PBE spin-spin tensor run on singly positively charged ClV defect in cubic SiC with Sn on a side site and Ge on a back site at a strain of (+0.3%, +2%, −2%) finished: D value = 1527 MHz